When Y6Sb3Te2Se (C2/m, no. 12) is calculated with r2SCAN+SOC, the density of states within about 0.4 eV of the Fermi level is 0.382 states/eV per atom. When TaTi2W3C3 (P3m1) is calculated with hybrid DFT (HSE06), the density of states within about 0.2 eV of the Fermi level is 0.302 states/eV per atom. When SrScAlTeSe3 (Aem2) is calculated with DFT (PBEsol), the hole mass (harmonic mean over directions) is 0.579 m_e, the shear modulus (Hill average) is 15.11 GPa, the Young's modulus (Hill average) is 39.01 GPa, the Poisson's ratio (Hill average) is 0.291 and the longitudinal speed of sound in a polycrystal is 3.417 km/s. We ran PET-OMAD-S (machine-learned potential) on Y2In2GaN5 (R-3m, no. 166) (remark: without LO-TO splitting) and found that its top optical phonon is 570 cm⁻¹. We ran PET-OMat-S (machine-learned potential) on AgSiSb (R3m, no. 160) and found that its bulk modulus is 42 GPa. When CO2 (R-3c, no. 167) (under 2 GPa pressure) is calculated with r2SCAN+D3(BJ), the computed band gap is 7.48 eV. We ran DFT (r2SCAN) on Ba4SSe3 (P4/mmm, no. 123) and found that its density is 4.739 g/cm³, its mean distance to the nearest neighbour is 3.266 Å, its lattice constant a is 4.664 Å, its lattice constant c is 13.18 Å and its mean distance from the Ba site to its 6 nearest neighbours is 3.297 Å. We ran DFT (r2SCAN) on Ta3MoAs4 (C2, no. 5) and found that its lowest optical phonon at the zone centre (negative if imaginary) is 108.6 cm⁻¹. When Y3Fe2Cd (P4/mmm, no. 123) (at the lattice parameters of Y3Fe2Zn) is calculated with PBEsol+DMFT, the largest lasting moment of a d shell in the paramagnet is 1.013 μB, the largest instantaneous moment of a d shell is 1.943 μB and the mass enhancement of the quasiparticles is 1.952. We ran PET-OMat-S+D3(BJ) (machine-learned potential) on Sc2SeSCl2 (Pmm2, no. 25) and found that its volume is 23.5 Å³ per atom. We ran DFT-LDA on Ca2CdI6 (P-31m, no. 162) and found that its hole mass (harmonic mean over directions) is 0.565 m_e, its shear modulus (Hill average) is 8.18 GPa, its Young's modulus (Hill average) is 21.02 GPa, its elastic constant C11 is 35.52 GPa, its elastic constant C12 is 11.52 GPa and its elastic constant C13 is 8.89 GPa. When Sr5Se4Te (Immm, no. 71) (at the lattice parameters of Ba5Se4Te) is calculated with DFT (r2SCAN), the static permittivity is 19.3.